Computed values

[DFT-PBEsol] TaW2Mo (space group P4mm), (110) surface, 9.0 Å film: work function = 4.8 eV
[DFT-r2SCAN] Bi1 Pd3(100) surface (space group Pmma, orthorhombic), 16.4-Å-thick slab: work function = 4.5 eV
[BLYP] Si4 W3(100) surface (space group I4/mmm, tetragonal), 6.3-Å-thick slab: work function = 4.0 eV
[HISS] PtNi2, (010) film, about 11 Å thick (remark: doubtful: the cells may be in different spin or electronic states, so their differences needn't come from the stated change): work function = 4.9 eV
[DFT-PBEsol] Pd1 Pt8, film with its surfaces parallel to the (110) planes, around 12 Å thick, {100} surface in the parent cubic setting, substitutional Ru on the outermost Pt sites: work function = 5.3 eV
[DFT-r2SCAN] Se3 V2, neutral selenium vacancy defect (Va(Se)) (site 3 of 3) in a sheet, periodic cell with 30 atoms: work function = 5.0 eV
[DFT-PBEsol] Ag3 Te2(001) surface (space group P-421m, tetragonal), 5.1-Å-thick slab: work function = 5.0 eV
[r2SCAN+SOC] Zr3RhGa5 (space group P-62m), (10-10) surface, 22.9 Å film: work function = 3.6 eV